r2SCAN meta-GGA predicts that TaYSr2O6 (space group I4/m) has a formation energy of -3.5 eV/atom.
r2SCAN+rVV10 gives SnTaO2F3 (space group P-1) a formation energy of -2.8 eV/atom.